formula, space group, functional, bulk modulus under hydrostatic pressure [GPa]
Cs6Cr2O7, "P21/c, monoclinic", "r²SCAN, under hydrostatic pressure", 33
LiCa3SbO6, "R-3c, rhombohedral", "r²SCAN, under hydrostatic pressure", 99
LuWO4, P2/c, "r²SCAN+U, under hydrostatic pressure", 174
HfSnO4, "Cmmm, orthorhombic", "r²SCAN, under hydrostatic pressure", 214
Gd3CuO6, "P-1, triclinic", "r²SCAN+U, under hydrostatic pressure", 130
MgFe47Ge16, "I4/mmm, tetragonal", "r²SCAN, under hydrostatic pressure", 158